Calculated properties

NaAgTlAlS4 in I-4 / PET-OMat-S (machine-learned potential) / compression modulus: 43 GPa
SrZrSbPO8 in Cm / vdW-DF3-opt1 (remark: doubtful) / directionally averaged hole effective mass (harmonic mean): 4.396 m_e
CrRh2Pb in I4/mmm, using the CrRh2Sn cell parameters / DFT-PBEsol / DOS near EF (about ±0.4 eV): 0.564 states/eV per atom / largest on-site spin moment: 2.692 Bohr magnetons / magnetocrystalline anisotropy energy (positive for an easy axis): -0.057 meV per atom / uniaxial magnetocrystalline anisotropy constant Ku (positive for easy axis): -0.620 MJ/m³ / element-resolved orbital moment for the most magnetic element: -0.011 Bohr magnetons
CrRhNi2 in F222, (001) in-plane biaxial strain of -1.2% / DFT (r2SCAN) (remark: doubtful) / net spin moment: 0.00 μ_B/atom
BaSrRhH5 in Imm2, uniaxial strain ε = +1.2% along [100] / DFT-PBEsol (remark: doubtful) / directionally averaged hole effective mass (harmonic mean): 1.129 m_e
tricesium bismuthide in P63/mmc, using the Fr3Bi cell parameters / DFT (r2SCAN) / average nearest-neighbor distance: 4.013 Å / Cs-site bond distance averaged over the first neighbor shell: 4.362 Å
SnGeSe4 in P-42c / DFT-PBEsol / CBM effective mass: 0.11 m_e
CaIn2SnO6 in R-3 / DFT (r2SCAN) / compression modulus: 102 GPa